CaMg2Ir [Cmcm]; HSE; density of states within about 0.2 eV of the Fermi level: 0.340 states/eV per atom
Ir2Mo5Ti [P-4m2, #115], +3% [100] uniaxial strain; GGA-PBEsol; density of states within about 0.2 eV of the Fermi level: 1.056 states/eV per atom; energy relative to the unstrained cell: 17.10 meV/atom; uniaxial stress, positive in tension: 12.02 GPa
Al4Ag5 [Immm, #71], biaxial ε∥ = +1.2%, (010) plane; LAK; density of states within about 0.2 eV of the Fermi level: 0.334 states/eV per atom
Ga2Pt2ScAl [P-3m1, #164]; DFT-LDA; density of states within about 0.2 eV of the Fermi level: 0.415 states/eV per atom
Ti2FeSi2 [Immm, #71]; DFT-LDA; density of states within about 0.2 eV of the Fermi level: 0.736 states/eV per atom
NiAgCu6 [Pmm2], +1% biaxial strain in the (010) plane; r²SCAN+SOC; density of states within about 0.2 eV of the Fermi level: 0.380 states/eV per atom
In4Cr2Ca [I4/mmm, #139]; r²SCAN+rVV10 (remark: not the ground state); density of states within about 0.2 eV of the Fermi level: 0.421 states/eV per atom; spin polarisation near the Fermi level: -5.22 %; largest spin moment on one atom: 3.941 μB
ordered Y2Si2.5Ge0.5 [C2/m, #12]; r²SCAN; density of states within about 0.2 eV of the Fermi level: 0.253 states/eV per atom
Pt3V2 [Immm, #71], biaxial ε∥ = +1.5%, (100) plane; GGA-PBEsol; density of states within about 0.2 eV of the Fermi level: 0.820 states/eV per atom; energy relative to the unstrained cell: 10.91 meV/atom; mean in-plane stress, positive in tension: 8.169 GPa
CuPt7 [Fm-3m, #225]; SG4; density of states within about 0.2 eV of the Fermi level: 1.169 states/eV per atom
Zn2Pd5Mg [I4/mmm, #139]; r²SCAN; density of states within about 0.2 eV of the Fermi level: 0.192 states/eV per atom; shear modulus (Hill average): 53.34 GPa; Young's modulus (Hill average): 143.0 GPa; elastic constant C11: 220.6 GPa; elastic constant C12: 90.93 GPa; elastic constant C13: 136.7 GPa
Pd6Si [P4/mmm, #123], cell parameters taken from Au6Si; r²SCAN; density of states within about 0.2 eV of the Fermi level: 0.593 states/eV per atom; shear modulus (Hill average): 24.29 GPa; Young's modulus (Hill average): 64.86 GPa; elastic constant C11: 96.31 GPa; elastic constant C12: 49.19 GPa; elastic constant C13: 48.66 GPa
Ni3Cu3Co2 [Pm, #6]; r²SCAN+rVV10; density of states within about 0.2 eV of the Fermi level: 0.703 states/eV per atom; spin polarisation near the Fermi level: -57.64 %; largest spin moment on one atom: 2.047 μB
Mo2Ta2WC5 [R3m, #160]; GGA-PBEsol; density of states within about 0.2 eV of the Fermi level: 0.473 states/eV per atom
Cu4Ni3Rh [I4/mmm, #139], under 15 GPa; HSE; density of states within about 0.2 eV of the Fermi level: 0.341 states/eV per atom; spin polarisation near the Fermi level: -36.08 %; largest spin moment on one atom: 0.841 μB
IrAg2Br6 [Fm-3m, #225], cell parameters taken from K2IrBr6; GGA-PBEsol; density of states within about 0.2 eV of the Fermi level: 0.756 states/eV per atom
SnSi4CGe4 [I-4m2, #119], applied [110]–[001] shear of +2.25%; TM; density of states within about 0.2 eV of the Fermi level: 0.169 states/eV per atom
Ni3BaSi [P4/nmm, #129]; DFT-LDA; density of states within about 0.2 eV of the Fermi level: 0.834 states/eV per atom
CaHgSn [P63/mmc], on the lattice of CaZnSn; r²SCAN; density of states within about 0.2 eV of the Fermi level: 0.237 states/eV per atom
WHfSeTe3 [Pm, #6]; DFT-LDA; density of states within about 0.2 eV of the Fermi level: 0.585 states/eV per atom
B2 FeCo [Pm-3m, #221], -0.8% [001] uniaxial strain; rVV10; density of states within about 0.2 eV of the Fermi level: 0.820 states/eV per atom; mean Fermi velocity: 3.665 10⁵ m/s; spin polarisation near the Fermi level: -61.10 %; largest spin moment on one atom: 2.780 μB; magnetocrystalline anisotropy (positive for an easy axis): -0.013 meV/atom; magnetocrystalline anisotropy per volume (positive for an easy axis): -0.176 MJ/m³ [measured: unstrained Fe0.5Co0.5 (alloy): magnetic anisotropy constant = -0.0068 MJ/m³ (293 K, K1; composition in %); unstrained FeCo (Pm-3m): ordered moment = 2.9 μB (for Fe)]
Nb2RuCo3 [R-3m], +3% biaxial strain in the (0001) plane, other dimensions held; rVV10; density of states within about 0.2 eV of the Fermi level: 1.659 states/eV per atom
Heusler Fe2MnSi, biaxial ε∥ = +3%, (001) plane; r²SCAN (remark: doubtful: the run may have ended in a false, metastable or unconverged electronic or spin state); density of states within about 0.2 eV of the Fermi level: 0.974 states/eV per atom; mean Fermi velocity: 2.493 10⁵ m/s; spin polarisation near the Fermi level: -20.96 %; largest spin moment on one atom: 2.275 μB; mean in-plane stress, positive in tension: -0.493 GPa
HfIr5Sn4 [P4/mmm], on the lattice of HfIr5Al4; r²SCAN; density of states within about 0.2 eV of the Fermi level: 0.741 states/eV per atom